Computed values

At the PBEsol level, the (100) face of Y3Co [Pnma] (6.9 Å thick) shows a work function of 2.61 eV.
According to r2SCAN+SOC, the (010) face of Ta2NbP [Cmcm] (14.4 Å thick) has a work function of 4.43 eV.
According to r2SCAN, the (10-11) surface of HfNi6Ge6 [P6/mmm] (3.8 Å film) has a work function of 4.75 eV.
At the LDA level, the (001) face of NiAu [P4/nmm] (13.9 Å thick) shows a work function of 5.36 eV.
At the HSE06 level, a (110)-oriented film of Fr3Bi (~10 Å thick) shows a work function of 2.38 eV.
At the LDA level, the (001) face of In2Se [Cmcm] (9.0 Å thick) shows a work function of 4.24 eV.
At the PBEsol level, the (010) face of Ba2In [Pnma] (8.8 Å thick) shows a work function of 2.70 eV.
According to AM05, a (110) film of RuCuZn2 (about 8 Å thick) has a work function of 4.36 eV.